DFT results

Crystal; Symmetry; Theory; Remark; Formation energy from the elements [eV per atom]
ordered Rb₀.₅K₀.₅H₂N; No. 6; AM05; doubtful: it includes the strain energy of another functional's geometry; -0.31
Mo₂Co; No. 225; LDA; -; 0.64
Li2TaNbSe6; R3; PW91; -; -0.77
ScYSi₂O₇; No. 5; PBE; -; -3.19
Al₄NP₃; No. 160; r2SCAN; -; -0.70
Pb₂SnHgTe₄; No. 139; r2SCAN; doubtful: it includes the strain energy of another functional's geometry; -0.30
Ru₂Co₅Ge₂Si₂; No. 156; MACE-MPA-0 (machine-learned potential); -; -0.18
ordered YSc₀.₅In₀.₅N₂; No. 119; r2SCAN; -; -1.50
TiSiC₂; No. 156; r2SCAN; -; -0.30
AgAu₂In₃; No. 156; r2SCAN; doubtful: it includes the strain energy of another functional's geometry; -0.03
ordered WSe₀.₇₅Te₁.₂₅; No. 6; PET-OMat-S (machine-learned potential); doubtful: it includes the strain energy of another functional's geometry; -0.19
Hf3NbO8; P2/m; MACE-MPA-0 (machine-learned potential); -; -3.42